First-principles data

GaN, Co_i defect, charge +2, spin 3/2, about C3v symmetry, nucleus: Ga with 4 N at 1.93 to 2.00 Å, 4.04 Å from the atom with the most spin, mean of 3 alike by DD-PBE0 on HSE06 geometries (remark: the isotropic part lacks core polarization) -> isotropic ⁶⁹Ga hyperfine coupling a 5.81 MHz, axial ⁶⁹Ga hyperfine coupling b (A∥ = a + 2b) 1.02 MHz